Calculated properties

formula & space group & case & method & formation energy with Fermi level at valence band top (charge +2) [eV] & formation energy with Fermi level at valence band top (charge 0) [eV] & formation energy with Fermi level at valence band top (charge -1) [eV] & formation energy with Fermi level at valence band top (charge -2) [eV] \\
\hline
BaCaMgAsP & Cmc2$_{1}$, #36 & v$_\text{Ba}$, under the most favorable growth conditions for the defect & r2SCAN+rVV10 with HSE06 band edges & 3.52 & 3.14 & 3.16 & 3.25 \\